DD-PBE0 on HSE06 geometries gives interstitial Au in monoclinic hafnium oxide (P2_1/c) (charge 0, spin 1/2, about C1 symmetry, nucleus: O with 3 Hf at 2.12 to 2.23 Å and 1 Au at 2.26 Å, 2.26 Å from the atom with the most spin) (remark: this charge is never the stable one) an a_iso(¹⁷O) of -48.4 MHz, an A_dip(¹⁷O) (A∥ = A_iso + 2A_dip) of -31.5 MHz, a ¹⁷O nuclear quadrupole coupling e²Qq/h of -2.73 MHz and a Voronoi spin population of the atom of 0.183 electrons.
DD-PBE0 on HSE06 geometries predicts that interstitial Au in α-quartz silica (charge 0, spin 1/2, about C1 symmetry, nucleus: O with 2 Si at 1.62 to 1.63 Å, 2.65 Å from the atom with the most spin) (remark: this charge is never the stable one) has an a_iso(¹⁷O) of -16.6 MHz, an A_dip(¹⁷O) (A∥ = A_iso + 2A_dip) of -2.06 MHz, a ¹⁷O nuclear quadrupole coupling e²Qq/h of -5.67 MHz and a Voronoi spin population of the atom of 0.019 electrons.